We ran vdW-DF2 on Sb incorporated on the Si sublattice in Sc2Rh5B2Si (#127) (site fraction 1/4) (remark: doubtful: it includes the strain energy of another functional's geometry) and found that its substitution energy is 1.09 eV.